| formula | symmetry | system | theory | remark | result |
|---|---|---|---|---|---|
| wurtzite gallium nitride | - | Ca–vacancy defect pair (Ca$_{\mathrm{Ga}}$–Va$_{\mathrm{Ga}}$), spin magnetic moments of 2 and 1 μB in charge states -2 and -3, respectively | HISS | one charge is never the lowest (negative U); the pair isn't bound at some charges; such barriers missed their lab check, and real ones can be far lower | Marcus barrier for electron capture in charge state -2 0.26 eV; activation barrier for capture of a hole at charge -3, Marcus model 1.11 eV |
| h-boron nitride | - | C-for-N substitution, spin magnetic moments of 1 and 0 μB in charge states 0 and -1, respectively | r2SCAN meta-GGA | such barriers missed their lab check, and real ones can be far lower | activation barrier for capture of a hole at charge -1, Marcus model 1.53 eV |
| monoclinic hafnia | P2$_{1}$/c | S–vacancy defect pair (S$_{\mathrm{O}}$–Va$_{\mathrm{O}}$), at O sites with 3 Hf neighbors (average 2.08 Å) and 3 Hf neighbors (average 2.08 Å), spin moment 0 μB in the +2 charge state and 1 μB in the +1 charge state, with the +1 charge state in a metastable structure | DD-r2SCAN | it has rearranged away from the named sites; such barriers missed their lab check, and real ones can be far lower | Marcus barrier for electron capture in charge state +2 0.09 eV |
| low quartz (silica) | - | F–Mg defect pair (F$_{\mathrm{O}}$–Mg$_{\mathrm{Si}}$), spin magnetic moments of 1 and 0 μB in charge states +2 and +1, respectively | HSE06 hybrid DFT | it has rearranged away from the named sites; from an extrapolated curve; such barriers missed their lab check, and real ones can be far lower | activation barrier for capture of a hole at charge +1, Marcus model 0.17 eV |
| 3C-silicon carbide | F$\bar{4}$3m | Rh-for-Si substitution, spin magnetic moments of 0 and 1 μB in charge states +1 and 0, respectively | r2SCAN meta-GGA | such barriers missed their lab check, and real ones can be far lower | Marcus barrier for electron capture in charge state +1 0.01 eV; classical hole capture barrier at charge 0 from the configuration coordinate diagram 1.32 eV; activation barrier for capture of a hole at charge 0, Marcus model 1.14 eV |
| bixbyite indium(III) oxide | - | Mg-for-In substitution, In site in a shell of 6 O, mean radius 2.19 Å, charge states 0 and -1 with net moments of 1 μB and 0 μB respectively, the -1 state being metastable | HISS | the same atoms are lower as another defect; the carrier changes its orbital on the way; the host also self-traps holes; such barriers missed their lab check, and real ones can be far lower | activation barrier for capture of a hole at charge -1, Marcus model 0.00 eV |
| diamond cubic Si | Fd-3m | Al on Si's site next to interstitial Fe, net spin 4 μB at charge +1 and 3 μB at charge 0 | DD-r2SCAN | such barriers missed their lab check, and real ones can be far lower | Marcus barrier for electron capture in charge state +1 1.95 eV; activation barrier for capture of a hole at charge 0, Marcus model 0.00 eV |
| monoclinic gallium(III) oxide | - | vacancy–H defect pair (Va$_{\mathrm{Ga}}$–H$_{\mathrm{i}}$), Ga site in a shell of 4 O, mean radius 1.84 Å, charge states -1 and -2 with net moments of 1 μB and 0 μB respectively, the -2 state being metastable | HISS | the host also self-traps holes; such barriers missed their lab check, and real ones can be far lower | activation barrier for capture of a hole at charge -2, Marcus model 0.40 eV |
| α-aluminum oxide | R$\bar{3}$c | C-for-O substitution, spin-polarized, total moment 0 μB at charge state +6 and 1 μB at charge state +5, not the lowest-energy structure but a metastable one at charge state +5 | HISS | it has rearranged away from the named sites; one charge is never the lowest (negative U); the same atoms are lower as another defect; an unsure charge correction; such barriers missed their lab check, and real ones can be far lower | Marcus barrier for electron capture in charge state +6 2.17 eV; classical hole capture barrier at charge +5 from the configuration coordinate diagram 0.33 eV; activation barrier for capture of a hole at charge +5, Marcus model 0.25 eV |